Ga$_{2}$O$_{3}$ (gallium sesquioxide) (space group No. 194) by r2SCAN+SOC → valence-band spin splitting 0.00 meV, linear spin-splitting coefficient for holes 0.00 eV Å, energy separation of the spin-split conduction bands 0.00 meV, spin-splitting parameter α of the conduction band 0.00 eV Å
RbKSiSe$_{3}$ (space group No. 12) by r2SCAN+SOC → valence-band spin splitting 0.00 meV, linear spin-splitting coefficient for holes 0.00 eV Å, energy separation of the spin-split conduction bands 0.00 meV, spin-splitting parameter α of the conduction band 0.00 eV Å
K$_{2}$TiF$_{6}$ (dipotassium hexafluorotitanate) (space group No. 164) by r2SCAN+SOC → valence-band spin splitting 0.00 meV, linear spin-splitting coefficient for holes 0.00 eV Å, energy separation of the spin-split conduction bands 0.00 meV, spin-splitting parameter α of the conduction band 0.00 eV Å
Ba$_{2}$HgS$_{5}$ (space group No. 62) by r2SCAN+SOC → valence-band spin splitting 0.00 meV, linear spin-splitting coefficient for holes 0.00 eV Å, energy separation of the spin-split conduction bands 0.00 meV, spin-splitting parameter α of the conduction band 0.00 eV Å